Simulation summary

* H/GaN(000-1), reaction H* → H(g) (desorption of a radical) at a surface N atom, θ_H = 0.75 ML, cell area 1.05 nm²: RPBE//r2SCAN+rVV10 (remark: not checked against measurements) desorption energy 4.54 eV
* otherwise clean GaAs(111)B-2×2, reaction C2H5* → C2H5(g) (desorption of a radical) at a surface As adatom, nothing adsorbed on one neighboring As, simulation cell of 1.66 nm²: RPBE//r2SCAN+rVV10 (remark: not checked against measurements) desorption energy 0.44 eV
* H-precovered 4H-SiC(0001) surface with bilayer steps, bare only where the reaction needs open sites, reaction NH2* → NH2(g) (desorption of a radical) at a surface C atom at a step's edge, H on an adjacent C, 2.62 nm² surface cell: RPBE//r2SCAN+rVV10 (remark: not checked against measurements) desorption energy 2.63 eV